Simulation summary

Ta$_{2}$Zr$_{2}$CN (P2/m) | SevenNet-0 (machine-learned potential) | G$_{VRH}$: 58.51 GPa | Young's modulus E in the Hill approximation: 158.6 GPa | Poisson's ratio (Voigt–Reuss–Hill average): 0.356 | isotropic aggregate V$_{P}$: 5.021 km s⁻¹ | transverse acoustic velocity v$_{T}$ in polycrystalline form: 2.376 km s⁻¹ | Debye temperature from elastic wave velocities: 321.1 K
Na$_{2}$RbH$_{3}$ (Immm), -0.75% uniaxial strain along [001] | rSCAN | mean atomic volume: 18.1 Å³ per atom